Simulation summary

When ZnCd3Mg2O6 [P2/m, monoclinic] is calculated with SevenNet-l3i5 (machine-learned potential), the B_0 is 113 GPa.

When Bi [Pnma] (started as Pnma) is calculated with PBEsol+D3, the computed bandgap energy is 0.0 eV. Measurements on Bi (phase not stated) find a band gap of 0.8 eV (monolayer, planar honeycomb bonded to SiC(0001), topologically nontrivial gap).

When GaAg5Mn2 [Pbam, orthorhombic] is calculated with DFT (PBEsol) (remark: not the ground state), the computed bandgap energy is 0.0 eV.

We ran PET-OMat-S (machine-learned potential) on SnCu5Si [P4/mmm, tetragonal] ([110] axis strained uniaxially by -3%) and found that its elastic strain energy is 2.777 meV per atom and its uniaxial normal stress (compression negative) is -2.211 GPa.

We ran r2SCAN+rVV10 on C6H2F4O2 [P21/c, monoclinic] (external pressure of 0.5 GPa) and found that its cell volume per atom is 10 Å^3/atom.

We ran TM on W6MoTa [Cmmm, orthorhombic] (remark: doubtful: it includes the strain energy of another functional's geometry) and found that its ΔE_f is -0.1 eV per atom.

When Bi4Ga8As3Sb [P3m1, trigonal] is calculated with PET-OMAD-S (machine-learned potential), the ΔE_f is 0.0 eV per atom.

When In7As5Sb2 [R3m] is calculated with PET-OMAD-S+D3(BJ) (machine-learned potential), the lowest ω_opt(Γ) (< 0 if imaginary) is 21.56 cm-1.

We ran PBEsol+D3 on MgBaSbH [P4/nmm, tetragonal] (remark: without LO-TO splitting) and found that its highest-frequency Γ mode without LO–TO splitting is 785 cm-1.

When Al3Cu8CoTi4 [P4/mmm, tetragonal] (external pressure of 16 GPa) is calculated with SevenNet-l3i5 (machine-learned potential), the cell volume per atom is 12 Å^3/atom.

When C6N6S3 [P21, monoclinic] is calculated with BEEF-vdW, the hole eff. mass (directional harmonic avg.) is 3.518 m0.

When Ir2Ti2Lu [I4/mmm, tetragonal] is calculated with WC, the near-Fermi-level density of states (DOS, window half-width ≈ 0.2 eV) is 0.917 states/eV per atom.

We ran DFT (PBEsol) on hexagonal NiSrO3 [P63/mmc, hexagonal] ((11-20) plane strained biaxially by +2.4%) (remark: doubtful) and found that its electron effective mass is 1.29 m0.

We ran HSE06 hybrid DFT on Ba2SiS4 [Ama2, orthorhombic] and found that its computed minimum direct energy gap is 4.359 eV.

We ran r2SCAN meta-GGA on SnAuSb [F-43m, cubic] (remark: doubtful) and found that its ΔE (vs. P-43m phase) is 0.53 meV per atom.

When KCN5O2 [Cc] (-1.5% biaxial strain in the (001) plane) is calculated with PBEsol+D3, the computed bandgap energy is 2.8 eV.

When Sn2CsBr5 [I4/mcm, tetragonal] ([110] axis strained uniaxially by -1.5%) is calculated with DFT (PBEsol), the elastic strain energy is 0.821 meV per atom and the uniaxial normal stress (compression negative) is -0.510 GPa.

We ran r2SCAN meta-GGA on GaPtMg [I4mm, tetragonal] and found that its B_0 is 116 GPa.

When NbLi3S2Se2 [Cmm2, orthorhombic] ((100) plane strained biaxially by +1.6%) is calculated with SCAN, the computed minimum direct energy gap is 3.059 eV.

When AlScLa2Se6 [Fm-3m, cubic] is calculated with AM05 (remark: doubtful: it includes the strain energy of another functional's geometry), the ΔE_f is -1.3 eV per atom.

When C18H8O4 [P21/c, monoclinic] is calculated with r2SCAN+D3(BJ), the cell volume per atom is 10 Å^3/atom.

We ran r2SCAN meta-GGA on ZnPb2Ge2O7 [P-421m, tetragonal] (external pressure of 6 GPa) and found that its computed minimum direct energy gap is 2.578 eV.

When CdAg2GeO3Se [Cm, monoclinic] is calculated with HSE06 hybrid DFT, the cell volume per atom is 17 Å^3/atom.

When GeCu2O4 [C2/c, monoclinic] ((110) plane strained biaxially by -1.5%) is calculated with HSE06 hybrid DFT, the computed bandgap energy is 3.2 eV.